DFT results

diamond cubic Si (Fd-3m), Al on Si's site next to interstitial O, charge 0, spin 1/2, about Cs symmetry, nucleus: Si with 4 Si at 2.35 to 2.36 Å, 3.64 Å from the atom with the most spin by r2SCAN on HSE06 geometries (remark: this charge is never the stable one; probably depends on the cell's size; sensitive to the k-mesh) → net spin on the atom (in its Voronoi cell) 0.042 electrons
a-HfO₂-coated a-SiO₂, O vacancy (charge +2; 0.3 Å into the amorphous HfO2 from the interface; nearest its centre are O at 1.5 Å, Hf at 2.0 Å and Si at 2.1 Å) in a stack by PBEsol on HSE06 geometries (remark: atoms' shifts narrowly missed their lab check; one small model of the interface; includes a wider rearrangement of the stack; atoms move off their sites) → initial-state O 1s binding-energy shift caused by the defect (one atom 1.5 Å from the defect's centre) 3.04 eV, initial-state Hf 4f binding-energy shift caused by the defect (one atom 2.0 Å from the defect's centre) 1.11 eV, initial-state Si 2p binding-energy shift caused by the defect (one atom 2.1 Å from the defect's centre) 1.66 eV, initial-state O 1s binding-energy shift caused by the defect (one atom 2.4 Å from the defect's centre) 0.91 eV, initial-state O 1s binding-energy shift caused by the defect (one atom 2.6 Å from the defect's centre) 0.94 eV, initial-state O 1s binding-energy shift caused by the defect (one atom 2.7 Å from the defect's centre) 1.04 eV
the reaction Si(CH3)3(N(C(CH3)(NCH3))(CH3))* → Me-amd* + Si(CH3)3* on Ru(0001), Me-amd: N,N'-dimethylacetamidinate by optB88-vdW//rev-vdW-DF2 (remark: not checked against measurements) → reaction energy (each species adsorbed separately) -0.72 eV
bare (111)-oriented iridium surface, Cl atom (bonded to 3 Ir of the surface; one of 2 alike) of the adsorbed product of the step MoO2Cl* → MoO2* + Cl* (earlier: MoO2Cl2 dissociates at its bond to Cl), surface coverage 0.98 nm⁻² by PBEsol ΔSCF on r2SCAN+rVV10 geometries (remark: not checked against measurements; the product may have lower forms) → core-level Cl 2p3/2 binding-energy shift (relative to Cl bonded to Mo in gaseous MoO2Cl2, after adding the adsorbate-free surface's work function) -2.08 eV
first intermediate in the aqueous cleavage of the Hf-N bond of Hf(NH2)3-NHHf(NH2)3 (a cluster model of a nitrogen-rich nitride of Hf) by H2O2 (keeping its O-O bond), 3 further explicit waters, etchant at 1 mol/L, a path on which the metal first binds the new group; at this point: with the bond whole and a new group other than water on the metal by ωB97M-V/SMD//B3LYP-D4 → Hf-N Wiberg bond order (bond to the leaving group) 0.46, intrinsic atomic orbital charge on the central Hf 1.49 e, intrinsic atomic orbital charge on the leaving N -0.95 e
cubic RuSi (No. 221), isolated [110] nanowire with a diameter of 0.55 nm, made, 8 atoms per unit cell, composition Ru₄Si₄ by r²SCAN (remark: this method missed its lab check on elements' work functions; magnetic here, unlike the bulk, perhaps spuriously) → work function 4.42 eV
a-InGaZnO₄ (low density, 4.75 g/cc), O atom (bonded to 2 In and 1 Ga; 3.57 Å from the defect) at an O vacancy holding two H (charge +2; as one H on metal and a hydroxyl; the missing O was bonded to 1 In, 1 Ga and 1 Zn; nearest metals Ga at 1.8 Å, In at 2.1 Å, Zn at 2.6 Å, Ga at 3.1 Å and Zn at 3.8 Å) by r²SCAN (remark: such values missed their lab check; a learned potential made the glass) → quadrupole coupling C_Q of ¹⁷O 5.97 MHz, field-gradient asymmetry η 0.10
theta-TaN (P-6m2), (0001) top surface, current in that plane and perpendicular to [11-20], single crystal with fully diffuse surfaces by r2SCAN + a Boltzmann size-effect model (remark: not checked against measurements; its bulk resistivity comes from a calculation that missed its lab check) → thin-film resistivity at 295 K (5 nm thick) 152 μΩ cm, thin-film resistivity at 295 K (10 nm thick) 99.7 μΩ cm, thin-film resistivity at 295 K (20 nm thick) 68.4 μΩ cm
gaseous Mo(C6H6)(CO)2⁻, anion of: (benzene)dicarbonylmolybdenum by ωB97M-V//ωB97X-D3(BJ) → ground-state spin multiplicity 2
polar orthorhombic (Pca21) HfO2 with Sc on 6.25% of the cation sites and compensating vacancies on 1.56% of the O sites, (111) film at -2% biaxial strain, one quasi-random Hf30Sc2O63 cell, single domain, axis 1 the long one and 3 along the polarization as counted from fluorite by LDA (remark: not checked against measurements) → elastic constant C44 92 GPa, elastic constant C55 101 GPa, elastic constant C66 139 GPa
interstitial O in a stack of orthorhombic Hf0.5Zr0.5O2 between W(001) electrodes with 6.0 more O per nm², electrode side of interface 1, 3.0 Å from the interface, 7.5×10¹³ /cm² by LAK (remark: one site in one model; includes a wider rearrangement of the stack; only its sign was checked against measurements) → shift of the electron barrier (positive if the effective work function rises) -0.02 eV
hydrogenated amorphous silicon carbon nitride (SiCN:H) with 39 at.% H (model composition Si₃₆N₂₂C₂₈H₅₄), one HCl molecule, guest in the most stable position of one cell, its centre 2.27 Å from the nearest atom of the empty glass, nearest guest–host pair H–C at 2.06 Å by r2SCAN+rVV10 (remark: not checked against measurements; the glass is a bond-switching model; for the intact gas, which may also react with the glass) → solution energy (from the free gas, negative if bound) -0.39 eV, zero-point correction to the solution energy 0.05 eV